DFT results

PBEsol ΔSCF on r²SCAN+rVV10 geometries run on 4H-SiC(0001), with one OH on each top Si atom, Hf atom (bonded to 4 F, and to 3 O of the surface) of intact adsorbed HfF4, coverage 1.02 per nm² (remark: its lab check passed, but had no case like this; an idealized termination; its calibration, in a metal, may not carry over; less sure for a transition metal in a compound) finished: BE(Hf 4f7/2) relative to E_vac of the surface prior to adsorption (single-line experimental calibration) = 21.62 eV
r2SCAN meta-GGA run on a-InGaZnO₄, O atom (bonded to 2 In and 1 Ga; 2.79 Å from the defect) at an O vacancy holding one H (charge +1; as H on metal; the missing O was bonded to 1 In, 1 Ga and 1 Zn; nearest metals In at 1.9 Å, Ga at 2.3 Å, Zn at 2.4 Å, In at 2.8 Å and In at 3.4 Å) (remark: such values missed their lab check; a learned potential made the glass) finished: ¹⁷O quadrupolar coupling constant C_Q = 3.06 MHz, quadrupolar asymmetry = 0.58
ωB97M-V//ωB97X-D3(BJ) run on Sn + F⁻ dissociation channel of gas-phase SnF⁻ (remark: not checked against measurements; an atom's spin-orbit lowering may be too small) finished: D(0 K) = 2.64 eV
binary-encounter-Bethe (BEB) theory on Hartree-Fock orbitals with an ωB97M-V threshold run on gaseous TiF2(NMe2)2, name: bis(dimethylamido)difluorotitanium (remark: not checked against measurements; Hartree-Fock's electronic state may differ from DFT's) finished: peak value of the total electron ionisation cross-section Q_ion = 19.3 Å², E(σ_max) for electron-impact ionization = 87 eV
r²SCAN+rVV10 run on Ce-doped monoclinic HfO₂ (P21/c) with 3.12% of cation sites substituted, no applied stress, one SQS realization with cell contents Hf₃₁CeO₆₄ (remark: not checked against measurements) finished: bulk modulus (Voigt–Reuss–Hill average) = 185 GPa, G_VRH = 101 GPa
RPBE run on Σ67(337)[1-10] symmetric tilt grain boundary of fcc Au (remark: the same calculation in r2SCAN missed its lab check; a lower structure may exist; may depend on the cell's size) finished: σGB (grain boundary energy) = 0.226 J/m2
scalar-relativistic LDA run on an isolated pair of neutral Sc and Rb atoms, lowest electronic state found, head-on collision, by centre-of-mass energy (remark: not checked against measurements) finished: distance of closest approach r0 at E = 1 eV = 2.218 Å, distance of closest approach r0 at E = 3 eV = 1.980 Å, distance of closest approach r0 at E = 10 eV = 1.682 Å, distance of closest approach r0 at E = 30 eV = 1.392 Å, distance of closest approach r0 at E = 100 eV = 1.072 Å, distance of closest approach r0 at E = 300 eV = 0.810 Å
RPBE run on W self-diffusion along the Σ9 (114)[1-10] symmetric tilt grain boundary in bcc W (remark: the same calculation in r2SCAN missed its lab check) finished: diffusion barrier of the W vacancy along [1-10] = 1.78 eV, diffusion barrier of the W vacancy along [22-1] = 1.78 eV, W self-interstitial Em ∥ [1-10] = 0.62 eV, W self-interstitial Em ∥ [22-1] = 1.36 eV
DD-PBE0 on HSE06 geometries run on monoclinic ZrO₂, zirconium interstitial, charge +1, spin 1/2, about C1 symmetry, nucleus: Zr with 7 O at 2.06 to 2.33 Å and 1 Zr at 2.57 Å, 2.57 Å from the atom with the most spin (remark: hardly checked against measurements for such a metal; much of the isotropic part may be the PAW potential's error; the isotropic part is numerically unsure by about 3 MHz; the orbital term is left out, and may be large; the isotropic part lacks core polarization) finished: ⁹¹Zr Fermi contact term A_iso = 9.80 MHz
transition-state theory on rev-vdW-DF2//r²SCAN+rVV10 run on amorphous SiO₂ with 4.1 OH per 100 Å² of surface, reaction O-[C5H13O2Si]* + Hf(MeCp)2Me(OMe) → O-Hf(MeCp)2(OMe)* + [C5H13O2Si]Me (Hf(MeCp)2Me(OMe) = methoxo(methyl)bis(methylcyclopentadienyl)hafnium) at a full inhibitor layer of trimethoxy(propyl)silane (bound by Si(nPr)(OMe)3 + H* → SiC5H13O2* + CH4O; 2.8 per nm²), A = 1.45 nm², P = 10 Pa (remark: not checked against measurements; from a constrained structure, not a true saddle; one patch of a glass that a learned potential made; the slab has a lower form; with estimated vibrations) finished: Arrhenius activation energy of the reaction from the adsorbed state at 250 °C = 3.98 eV, log10 of the rate constant from the adsorbed state in s⁻¹ at 250 °C = -27.1, log10 of the reactive sticking probability at 250 °C = -40.6
r2SCAN meta-GGA run on a-In–Ga–Zn–O with cation ratio In:Ga:Zn = 5:1:3, In atom (bonded to 5 O; 3.89 Å from the defect) at an O vacancy holding two H (charge 0; as two H on metals; the missing O was bonded to 3 In and 1 Zn; nearest metals In at 2.0 Å, In at 2.5 Å, Zn at 2.5 Å, In at 2.7 Å and In at 2.8 Å) (remark: not checked against measurements; a learned potential made the glass; includes a lasting rearrangement of the glass; with the core hole its sign may differ) finished: initial-state ΔBE(In 1s) vs. the In mean in the defect-free film = 0.58 eV, initial-state ΔBE(In 1s) vs. the same atom without the defect = 0.03 eV
DLPNO-CCSD(T)/CBS//B3LYP-D4 plus ωB97M-V/SMD solvation run on aqueous reaction CH3COOH + In(OH)2(AsH2)(H2O) → In(OH)2(OC(O)(CH3))(H2O) + AsH3, 1 M undissociated species in pure water, implicit solvent only (remark: checked against only a few measurements) finished: G(products) − G(reactants) at 25 °C = 19.3 kJ/mol